{"formula": "A-lanthanum sesquioxide", "case": "C incorporated on the O sublattice (C(O)), net magnetization 1 μB (q = +3), 2 μB (q = +2), metastable geometry for q = +3", "xc": "DD-r2SCAN", "remark": "one charge is never the lowest (negative U); the host also self-traps holes; such values missed their lab check", "0 K emission peak width (FWHM) for capture of a VBM hole by the +2 charge state [eV]": 0.49}
{"formula": "amorphous gallium zinc oxide with an atomic Ga:Zn ratio of 2:1", "case": "Ga atom (bonded to 4 O; 2.54 Å from the defect) at interstitial H (charge -1; as a hydroxyl; nearest metals Ga at 2.3 Å, Zn at 2.4 Å, Ga at 2.5 Å, Ga at 2.5 Å and Zn at 2.7 Å)", "xc": "HSE06 on r2SCAN geometries", "remark": "such values missed their lab check; a learned potential made the glass; metals trap two of the electrons; includes a lasting rearrangement of the glass", "C_Q(⁷¹Ga) [MHz]": 13.7}
{"formula": "amorphous In-Ga-Zn oxide (In:Ga:Zn = 1:2:1)", "case": "Ga atom (bonded to 4 O; 3.96 Å from the defect) at an O vacancy (charge +2; the missing O was bonded to 2 Ga and 1 Zn; nearest metals Ga at 1.9 Å, Zn at 2.3 Å, Ga at 2.6 Å, Zn at 3.2 Å and Zn at 3.2 Å)", "xc": "r²SCAN", "remark": "such values missed their lab check; a learned potential made the glass", "C_Q(⁷¹Ga) [MHz]": -19.7, "η_Q": 0.69}
{"formula": "reaction Hf(N(CH3)2)3(Cp)* + H* → Hf(N(CH3)2)2(Cp)* + HN(CH3)2* on Si-terminated HfSi(210) (axes b < c < a)", "xc": "RPBE//rev-vdW-DF2", "remark": "this method puts whole depositions too far uphill", "reaction energy E_rxn, non-interacting separate adsorbates [eV]": -1.61}
{"formula": "fluorinated wurtzite ZnO(10-10) slab, 11.9 F per nm²", "case": "intact adsorbed SiMe3Cl, adsorbate coverage of 0.75 per nm²", "xc": "r2SCAN on r2SCAN+rVV10 geometries", "remark": "the surface is metastable, as it has a lower form; at best metastable, as a reacted form is lower; a bond of the surface opens", "adsorbate-induced vacuum level shift relative to the adsorbate-free surface [eV]": -1.30}
{"formula": "ferroelectric LiNbO3", "sg": "R3c", "case": "Re on Li's site", "xc": "HSE", "remark": "spin-orbit coupling matters here, and is left out; less sure for a partly filled d or f shell; the host's gap is unsure", "trap level E_t − E_v (+3/+2) [eV]": 3.76, "trap depth E_c − E_t (+3/+2) [eV]": 1.37, "trap level E_t − E_v (+2/0) [eV]": 3.98, "trap depth E_c − E_t (+2/0) [eV]": 1.15}
{"formula": "tetragonal hafnium(IV) silicate", "sg": "I41/amd", "case": "Co incorporated on the Hf sublattice (Co(Hf)), charge +1, spin 3, about C1 symmetry, nucleus: O with 1 Si at 1.64 Å, 1 Co at 1.93 Å and 1 Hf at 2.28 Å, 1.93 Å from the atom with the most spin", "xc": "HSE", "remark": "a lower, rearranged state exists; the ground state is unsure", "smallest-magnitude principal value of the ¹⁷O hyperfine tensor [MHz]": -12.8, "intermediate-magnitude principal value of the ¹⁷O hyperfine tensor [MHz]": -16.5, "¹⁷O A-tensor eigenvalue of largest magnitude [MHz]": -20.3, "core spin-polarisation contribution to A_iso(¹⁷O) [MHz]": 3.41}
{"formula": "zinc-blende Si0.5Ge0.5", "case": "interstitial vanadium atom, an ordered alloy, charge +2, spin 3/2, about Td symmetry, nucleus: Ge with 4 Si at 2.39 to 2.40 Å, 4.91 Å from the atom with the most spin, mean of 4 alike", "xc": "r2SCAN on HSE06 geometries", "remark": "the isotropic part lacks core polarization", "isotropic hyperfine coupling A_iso of the ⁷³Ge nucleus [MHz]": -3.76, "⁷³Ge dipolar hyperfine constant T (A∥ = a_iso + 2T) [MHz]": -0.44}
{"formula": "solution-phase process H2O + [SiF3(SiH2BH3)]⁻ → SiF3(OH) + [SiH3(BH3)]⁻ (solvent: water)", "case": "1 mol dm⁻³ in pure water, undissociated forms, no explicit solvent", "xc": "ωB97M-V/C-PCM//B3LYP-D4", "remark": "checked against only a few measurements", "Gibbs free energy change for the reaction at 25 °C [kJ mol⁻¹]": -96.3}
{"formula": "C-type yttrium sesquioxide", "case": "pair made of F incorporated on the O sublattice and an interstitial H atom (F(O)–H(i)), charge -1, spin 1/2, about C1 symmetry, nucleus: Y with 6 O at 2.25 to 2.37 Å, 3.74 Å from the atom with the most spin", "xc": "r2SCAN on HSE06 geometries", "remark": "hardly checked against measurements for such a metal; the orbital term is left out, and may be large; the isotropic part lacks core polarization", "isotropic HFCC of ⁸⁹Y [MHz]": -18.5, "axial component b of the ⁸⁹Y hyperfine tensor (where A∥ = a + 2b) [MHz]": -2.89}
{"formula": "amorphous 5:1:3 indium-gallium-zinc oxide", "case": "mean spectrum of 8 random O atoms, defect-free, melt-quenched sample 6, broadened by 1 eV, energy scale aligned to the experimental peak of ZnO", "xc": "r2SCAN with half a core hole", "remark": "such values missed their lab check; a learned potential made the glass", "O K-edge absorption threshold (taken at a cross-section of 0.25 Mb) [eV]": 531.53, "O K-edge XAS centroid (528–548 eV) [eV]": 538.73, "energy position of peak 1 of 2 in the O K-edge X-ray absorption near-edge structure [eV]": 534.3, "energy of the 2nd of 2 maxima in the oxygen K-edge X-ray absorption spectrum [eV]": 537.6}
{"formula": "the gas-phase protolysis AlH(CH3)2 + HN(CH3)2 → Al(N(CH3)2)(CH3)2 + H2", "xc": "ωB97X-D3(BJ)", "length of the new aluminum–nitrogen bond in the first reaction product [Å]": 1.78, "Mayer bond order (MBO) of the newly formed Al–N bond in the first product": 1.14, "charge on Al in the first product from Hirshfeld population analysis [e]": 0.57, "d(H–H) of the new bond in the second product [Å]": 0.76, "Mayer bond index for the second product's new H-H bond": 1.00}